Computed values

compound  space group  system  method  remark  result
MgSc2Au  P4/mmm  neutral Sc vacancy, 32-atom cell, from the pure elements  HSE06  doubtful: it includes the strain energy of another functional's geometry  formation energy 1.67 eV
SbNbSe4  No. 12  nanosheet, number of layers: 2  r2SCAN+D3(BJ)  -  mean distance to the nearest neighbour 2.588 Å; height between the outermost atoms 9.370 Å; mean spacing of the layers 6.184 Å
RbCo3O6  No. 12  (010) facet, t_film = 12.6 Å  HSE06  -  density of states within about 0.2 eV of the Fermi level 0.080 states/eV per atom; spin polarisation near the Fermi level -100 %; largest spin moment on one atom 2.140 μB
Mg7In2Ga  P3m1  neutral Mg vacancy (next to 3 Ga, 3 In and 8 Mg), 40-atom cell, from the pure elements  HSE06  doubtful: it includes the strain energy of another functional's geometry  formation energy -0.02 eV
Ti4GaC2  No. 63  neutral Ti monovacancy (4-fold site), 42-atom simulation cell, with respect to the elemental phases  r2SCAN  -  formation energy 6.46 eV
Ti3AlN2 MAX phase  -  -  r2SCAN  -  lattice constant a 2.980 Å; lattice constant c 18.48 Å
AgCu6  No. 71  (010) facet, t_film = 8.7 Å  r2SCAN  -  work function 4.42 eV
Pd2Au2Ag3  No. 12  -  r2SCAN+SOC  -  volume 16.5 Å³ per atom